Computed values

formula, symmetry, expt., theory, remark, result
orthorhombic MnFeCoNi, #25, "MnFeCoNi (Fm-3m): shear modulus 77 GPa (polycrystal), Poisson's ratio 0.22 (polycrystal)", MEAM (force field), -, shear modulus (Hill average) 68.89 GPa; Young's modulus (Hill average) 184.1 GPa; Poisson's ratio (Hill average) 0.336; longitudinal speed of sound in a polycrystal 5.812 km/s; transverse speed of sound in a polycrystal 2.890 km/s; elastic Debye temperature 427.8 K
orthorhombic Zn2Ni2TiSiO8, #44, -, CHGNet 0.3.0 (machine-learned potential), -, shear modulus (Hill average) 46.67 GPa; Young's modulus (Hill average) 126.5 GPa; highest zone-centre vibration of the computed cell 716.5 cm⁻¹; energy of mixing from Ni4TiSiO8 and Zn4TiSiO8 in the F-43m structure -10.12 meV/atom; Poisson's ratio (Hill average) 0.356; longitudinal speed of sound in a polycrystal 6.364 km/s
Na2Se2S, Cmc21, -, PET-OMat-S+D3(BJ) (machine-learned potential), -, shear modulus (Hill average) 12.88 GPa; Young's modulus (Hill average) 33.40 GPa; highest zone-centre vibration of the computed cell 334.8 cm⁻¹; energy of mixing from Na2S3 and Na2Se3 in the Cmc21 structure 36.17 meV/atom; Poisson's ratio (Hill average) 0.296; longitudinal speed of sound in a polycrystal 3.596 km/s
NaLaO2, I41/amd, -, MACE-MPA-0 (machine-learned potential), -, shear modulus (Hill average) 40.26 GPa; Young's modulus (Hill average) 104.5 GPa; elastic constant C11 157.4 GPa; elastic constant C12 82.93 GPa; elastic constant C13 61.20 GPa; elastic constant C33 91.81 GPa
monoclinic SnSi5Ge6, #6, -, PET-MAD-S 1.6 (machine-learned potential), -, shear modulus (Hill average) 42.20 GPa; Young's modulus (Hill average) 106.2 GPa
cubic CdO (cadmium oxide), #225, -, DFT-PBE, doubtful, shear modulus (Hill average) 43.15 GPa; Young's modulus (Hill average) 116.2 GPa; elastic constant C11 178.6 GPa; elastic constant C12 99.59 GPa; elastic constant C44 45.77 GPa; Poisson's ratio (Hill average) 0.346
monoclinic SnSi2Ge3, #8, -, DFT-PBEsol, -, shear modulus (Hill average) 46.58 GPa; Young's modulus (Hill average) 114.6 GPa; Poisson's ratio (Hill average) 0.230; Vickers hardness (empirical estimate) 7.034 GPa; longitudinal speed of sound in a polycrystal 5.364 km/s; transverse speed of sound in a polycrystal 3.177 km/s
Pd2GeSi, Pmn21, -, PET-OMat-S (machine-learned potential), -, shear modulus (Hill average) 45.14 GPa; Young's modulus (Hill average) 121.8 GPa